First-principles data

## La2CuSnS5 in Cmc21
HSE06 results
calculated band gap with spin-orbit coupling: 0.00 eV

## NaTlTe2 in P-6m2
HSE06 results
calculated band gap with spin-orbit coupling: 0.00 eV

## Ce3ScHf2P6 in C2/m
r2SCAN results
calculated band gap with spin-orbit coupling: 0.00 eV

## RbPdPbBi in R3m
HSE06 results
calculated band gap with spin-orbit coupling: 0.00 eV